According to RPBE + Boltzmann transport, CoW2B2 (space group No. 71) (remark: the same calculation in r2SCAN missed its lab check) has a phonon-limited electrical resistivity along a at 373 K of 25.9 μΩ-cm, an electron-phonon resistivity at 373 K along [010] of 19.3 μΩ-cm, a c-axis phonon-limited resistivity at 373 K of 35.1 μΩ-cm and an orientationally averaged phonon-limited resistivity at 373 K of 25.2 μΩ-cm.
At the r2SCAN + Boltzmann transport level, TiNi2Cu (space group Pmmn) (with the a axis shorter than b) (remark: this method missed its lab check) shows a phonon-limited electrical resistivity along a at 373 K of 13.5 μΩ-cm, an electron-phonon resistivity at 373 K along [010] of 16.1 μΩ-cm, a c-axis phonon-limited resistivity at 373 K of 36.2 μΩ-cm and an orientationally averaged phonon-limited resistivity at 373 K of 18.3 μΩ-cm.
At the r2SCAN + Boltzmann transport level, Ni3SrGe2 (space group No. 194) (remark: this method missed its lab check) shows a phonon-limited electrical resistivity along a at 373 K of 11.0 μΩ-cm, a c-axis phonon-limited resistivity at 373 K of 272 μΩ-cm and an orientationally averaged phonon-limited resistivity at 373 K of 16.1 μΩ-cm.
At the r2SCAN + Boltzmann transport level, NiAs-type CuSn (space group P63/mmc) (remark: this method missed its lab check) shows a phonon-limited electrical resistivity along a at 373 K of 6.84 μΩ-cm, a c-axis phonon-limited resistivity at 373 K of 9.10 μΩ-cm and an orientationally averaged phonon-limited resistivity at 373 K of 7.46 μΩ-cm.
At the PBEsol + Boltzmann transport level, NiAs-type SnIr (space group No. 194) (remark: the same calculation in r2SCAN missed its lab check) shows a phonon-limited electrical resistivity along a at 373 K of 9.80 μΩ-cm, a c-axis phonon-limited resistivity at 373 K of 21.5 μΩ-cm and an orientationally averaged phonon-limited resistivity at 373 K of 12.0 μΩ-cm.
At the RPBE + Boltzmann transport level, Ti3SiC2 (space group P63/mmc) (remark: the same calculation in r2SCAN missed its lab check) shows a phonon-limited electrical resistivity along a at 373 K of 23.3 μΩ-cm, a c-axis phonon-limited resistivity at 373 K of 31.1 μΩ-cm and an orientationally averaged phonon-limited resistivity at 373 K of 25.4 μΩ-cm.
At the PBEsol + Boltzmann transport level, AlB2-type VB2 (space group P6/mmm) (remark: the same calculation in r2SCAN missed its lab check) shows a phonon-limited electrical resistivity along a at 373 K of 11.3 μΩ-cm, a c-axis phonon-limited resistivity at 373 K of 8.57 μΩ-cm and an orientationally averaged phonon-limited resistivity at 373 K of 10.2 μΩ-cm.
At the r2SCAN + Boltzmann transport level, C40 NbSi2 (space group P6222) (remark: this method missed its lab check) shows a phonon-limited electrical resistivity along a at 373 K of 53.3 μΩ-cm, a c-axis phonon-limited resistivity at 373 K of 28.4 μΩ-cm and an orientationally averaged phonon-limited resistivity at 373 K of 41.2 μΩ-cm.
At the r2SCAN + Boltzmann transport level, CaPt5 (space group P6/mmm) (remark: this method missed its lab check) shows a phonon-limited electrical resistivity along a at 373 K of 26.4 μΩ-cm, a c-axis phonon-limited resistivity at 373 K of 17.4 μΩ-cm and an orientationally averaged phonon-limited resistivity at 373 K of 22.5 μΩ-cm.
At the r2SCAN + Boltzmann transport level, CaAl4 (space group No. 139) (remark: this method missed its lab check) shows a phonon-limited electrical resistivity along a at 373 K of 23.4 μΩ-cm, a c-axis phonon-limited resistivity at 373 K of 59.3 μΩ-cm and an orientationally averaged phonon-limited resistivity at 373 K of 29.3 μΩ-cm.
At the r2SCAN + Boltzmann transport level, L10 InMg (remark: this method missed its lab check) shows a phonon-limited electrical resistivity along a at 373 K of 6.37 μΩ-cm, a c-axis phonon-limited resistivity at 373 K of 7.78 μΩ-cm and an orientationally averaged phonon-limited resistivity at 373 K of 6.78 μΩ-cm.
According to RPBE + Boltzmann transport, Os2Al3 (space group I4/mmm) (remark: the same calculation in r2SCAN missed its lab check) has a phonon-limited electrical resistivity along a at 373 K of 14.9 μΩ-cm, a c-axis phonon-limited resistivity at 373 K of 64.9 μΩ-cm and an orientationally averaged phonon-limited resistivity at 373 K of 20.0 μΩ-cm.
At the r2SCAN + Boltzmann transport level, Pd5Ca (space group No. 191) (remark: this method missed its lab check) shows a phonon-limited electrical resistivity along a at 373 K of 27.8 μΩ-cm, a c-axis phonon-limited resistivity at 373 K of 20.7 μΩ-cm and an orientationally averaged phonon-limited resistivity at 373 K of 25.0 μΩ-cm.
According to r2SCAN + Boltzmann transport, CrB-type HfAl (space group Cmcm) (remark: this method missed its lab check) has a phonon-limited electrical resistivity along a at 373 K of 18.8 μΩ-cm, an electron-phonon resistivity at 373 K along [010] of 52.2 μΩ-cm, a c-axis phonon-limited resistivity at 373 K of 44.7 μΩ-cm and an orientationally averaged phonon-limited resistivity at 373 K of 31.6 μΩ-cm.
According to PBEsol + Boltzmann transport, AlB2-type scandium diboride (remark: the same calculation in r2SCAN missed its lab check) has a phonon-limited electrical resistivity along a at 373 K of 10.6 μΩ-cm, a c-axis phonon-limited resistivity at 373 K of 12.5 μΩ-cm and an orientationally averaged phonon-limited resistivity at 373 K of 11.1 μΩ-cm.
According to RPBE + Boltzmann transport, ScRu2 (space group P63/mmc) (remark: the same calculation in r2SCAN missed its lab check; the mean free path is too short for Boltzmann transport to be reliable) has a phonon-limited electrical resistivity along a at 373 K of 105 μΩ-cm, a c-axis phonon-limited resistivity at 373 K of 59.6 μΩ-cm and an orientationally averaged phonon-limited resistivity at 373 K of 83.7 μΩ-cm.
According to PBEsol + Boltzmann transport, beta1-ZnNi (space group No. 123) (remark: the same calculation in r2SCAN missed its lab check) has a phonon-limited electrical resistivity along a at 373 K of 6.17 μΩ-cm, a c-axis phonon-limited resistivity at 373 K of 3.04 μΩ-cm and an orientationally averaged phonon-limited resistivity at 373 K of 4.59 μΩ-cm.
At the r2SCAN + spin-orbit coupling + Boltzmann transport level, hafnium lead carbide MAX phase (remark: the same calculation in r2SCAN missed its lab check) shows a phonon-limited electrical resistivity along a at 373 K of 18.1 μΩ-cm, a c-axis phonon-limited resistivity at 373 K of 127 μΩ-cm and an orientationally averaged phonon-limited resistivity at 373 K of 25.4 μΩ-cm.
According to RPBE + Boltzmann transport, palladosilicide (dipalladium silicide) (remark: the same calculation in r2SCAN missed its lab check; the phonons aren't converged) has a phonon-limited electrical resistivity along a at 373 K of 34.6 μΩ-cm, a c-axis phonon-limited resistivity at 373 K of 25.3 μΩ-cm and an orientationally averaged phonon-limited resistivity at 373 K of 30.8 μΩ-cm.
According to PBEsol + Boltzmann transport, NiAs-type nickel bismuthide (space group No. 194) (remark: the same calculation in r2SCAN missed its lab check) has a phonon-limited electrical resistivity along a at 373 K of 10.7 μΩ-cm, a c-axis phonon-limited resistivity at 373 K of 15.5 μΩ-cm and an orientationally averaged phonon-limited resistivity at 373 K of 12.0 μΩ-cm.
According to r2SCAN + spin-orbit coupling + Boltzmann transport, Al3Zr4 (space group No. 191) (remark: the same calculation in r2SCAN missed its lab check) has a phonon-limited electrical resistivity along a at 373 K of 38.8 μΩ-cm, a c-axis phonon-limited resistivity at 373 K of 19.4 μΩ-cm and an orientationally averaged phonon-limited resistivity at 373 K of 29.1 μΩ-cm.
According to PBEsol + Boltzmann transport, Ni2CaSi2 (space group No. 139) (remark: the same calculation in r2SCAN missed its lab check) has a phonon-limited electrical resistivity along a at 373 K of 16.8 μΩ-cm, a c-axis phonon-limited resistivity at 373 K of 15.0 μΩ-cm and an orientationally averaged phonon-limited resistivity at 373 K of 16.2 μΩ-cm.
According to r2SCAN + Boltzmann transport, Ni2LuSi2 (space group No. 139) (remark: this method missed its lab check) has a phonon-limited electrical resistivity along a at 373 K of 26.3 μΩ-cm, a c-axis phonon-limited resistivity at 373 K of 14.5 μΩ-cm and an orientationally averaged phonon-limited resistivity at 373 K of 20.7 μΩ-cm.
At the r2SCAN + spin-orbit coupling + Boltzmann transport level, Pt2MgCa2 (space group No. 71) (remark: the same calculation in r2SCAN missed its lab check) shows a phonon-limited electrical resistivity along a at 373 K of 12.0 μΩ-cm, an electron-phonon resistivity at 373 K along [010] of 16.0 μΩ-cm, a c-axis phonon-limited resistivity at 373 K of 18.0 μΩ-cm and an orientationally averaged phonon-limited resistivity at 373 K of 14.9 μΩ-cm.
At the PBEsol + Boltzmann transport level, D022-TiGa3 (space group I4/mmm) (remark: the same calculation in r2SCAN missed its lab check) shows a phonon-limited electrical resistivity along a at 373 K of 14.4 μΩ-cm, a c-axis phonon-limited resistivity at 373 K of 16.1 μΩ-cm and an orientationally averaged phonon-limited resistivity at 373 K of 14.9 μΩ-cm.
At the r2SCAN + Boltzmann transport level, Ni5Ga3 (space group Cmmm) (with the a axis shorter than b) (remark: this method missed its lab check) shows a phonon-limited electrical resistivity along a at 373 K of 14.9 μΩ-cm, an electron-phonon resistivity at 373 K along [010] of 21.4 μΩ-cm, a c-axis phonon-limited resistivity at 373 K of 16.7 μΩ-cm and an orientationally averaged phonon-limited resistivity at 373 K of 17.2 μΩ-cm.
According to r2SCAN + Boltzmann transport, indium metal (space group No. 139) has a phonon-limited electrical resistivity along a at 373 K of 12.4 μΩ-cm, a c-axis phonon-limited resistivity at 373 K of 13.3 μΩ-cm and an orientationally averaged phonon-limited resistivity at 373 K of 12.7 μΩ-cm.
At the PBEsol + Boltzmann transport level, Pd2LuSi2 (space group No. 139) (remark: the same calculation in r2SCAN missed its lab check) shows a phonon-limited electrical resistivity along a at 373 K of 29.7 μΩ-cm, a c-axis phonon-limited resistivity at 373 K of 12.5 μΩ-cm and an orientationally averaged phonon-limited resistivity at 373 K of 20.3 μΩ-cm.
According to r2SCAN + spin-orbit coupling + Boltzmann transport, titanium tin carbide MAX phase (remark: the same calculation in r2SCAN missed its lab check) has a phonon-limited electrical resistivity along a at 373 K of 14.9 μΩ-cm, a c-axis phonon-limited resistivity at 373 K of 38.9 μΩ-cm and an orientationally averaged phonon-limited resistivity at 373 K of 18.8 μΩ-cm.
At the r2SCAN + spin-orbit coupling + Boltzmann transport level, TiNiSi-type RuScSi (remark: the same calculation in r2SCAN missed its lab check; the mean free path is too short for Boltzmann transport to be reliable) shows a phonon-limited electrical resistivity along a at 373 K of 183 μΩ-cm, an electron-phonon resistivity at 373 K along [010] of 59.3 μΩ-cm, a c-axis phonon-limited resistivity at 373 K of 96.6 μΩ-cm and an orientationally averaged phonon-limited resistivity at 373 K of 91.8 μΩ-cm.
At the r2SCAN + spin-orbit coupling + Boltzmann transport level, PtCd (space group P4/mmm) (remark: the same calculation in r2SCAN missed its lab check) shows a phonon-limited electrical resistivity along a at 373 K of 6.47 μΩ-cm, a c-axis phonon-limited resistivity at 373 K of 3.97 μΩ-cm and an orientationally averaged phonon-limited resistivity at 373 K of 5.35 μΩ-cm.
According to RPBE + Boltzmann transport, CaRh2Ge2 (space group I4/mmm) (remark: the same calculation in r2SCAN missed its lab check) has a phonon-limited electrical resistivity along a at 373 K of 24.0 μΩ-cm, a c-axis phonon-limited resistivity at 373 K of 13.2 μΩ-cm and an orientationally averaged phonon-limited resistivity at 373 K of 18.9 μΩ-cm.